Simulation summary

When Pb2SnGeTe4 in No. 65 is calculated with HSE06, the calculated energy band gap is 0.64 eV.